Calculated properties

Compound; Space group; System; Method; Remark; Surface formation energy [J/m²]
ferroelectric orthorhombic HfO2(010) slab; -; 10.1 Å slab; rSCAN; doubtful: it includes the strain energy of another functional's geometry; 2.11
W2MoSi6(100) slab; C2/m; 11.8 Å slab; PET-MAD-S 1.6 (machine-learned potential); -; 2.17